Simulation summary

Within HSE06, CsCrSnF6 [Cm, No. 8] is found to have a computed band-gap energy of 4.95 eV. Within HSE06, CuTi2O2(PO4)2 [P2_1/c, No. 14] is found to have a computed band-gap energy of 3.96 eV. Within r2SCAN, Tb2Al [Pnma, No. 62] (remark: 4f levels left out) is found to have a computed band-gap energy of 0.00 eV. Within HSE06, NiCuBi [P4/nmm, No. 129] is found to have a computed band-gap energy of 0.00 eV. RbEuP4O12 [P2_1/c, No. 14] was studied in HSE06, where its computed band-gap energy equals 3.72 eV. Ce2CoTiS5 [Cmc2_1, No. 36] was studied in HSE06, where its computed band-gap energy equals 0.69 eV. Within r²SCAN+rVV10, C14H13BrClN3O3 [P-1, No. 2] is found to have a computed band-gap energy of 2.27 eV. In2CrS4 [Imma, No. 74] was studied in HSE06, where its computed band-gap energy equals 0.65 eV.